With GGA-PBE, we obtain for the neutral Ba self-interstitial in lithium barium silicide Li2BaSi (space group No. 59) (32 atoms per supercell) a maximum host-atom displacement of 1.564 Å.

Calculations on VGaO3 (space group R32) with LDA yield a magnetization M of 0.40 μB per atom.

Calculations on the (10-10) 6H-ZnS surface (space group No. 186) (slab thickness = 7.5 Å) with revPBE+D3 yield a surface energy γ of 1.18 J m-2.

Calculations on a neutral N interstitial in hcp Hf (space group P63/mmc) (36-atom cell) with GGA-PBEsol yield a maximum host-atom displacement of 0.024 Å.

Calculations on the indium gallium aluminum oxide InGaAl2O6 (space group No. 6) with HSEsol yield a calculated band gap of 4.16 eV.

With GGA-PBE, we obtain for a (0001)-oriented surface of lithium gold phosphide Li2AuP (space group No. 194) (slab thickness = 15.6 Å) a mean density of states in a window of roughly ±0.2 eV centred on EF of 0.075 states/eV per atom.

Calculations on a nanosheet of 1T-SnSe2 (space group No. 164) (2 monolayers) with MS2 yield an EA of 5.17 eV. Experiment gives SnSe2 (P-3m1) an electron affinity of 5.18 eV (n-type).

With PET-OMat-S (machine-learned potential), we obtain for the (001) surface of CoAs2 (space group P21/c) (10.6 Å film) a surface energy γ of 0.81 J m-2.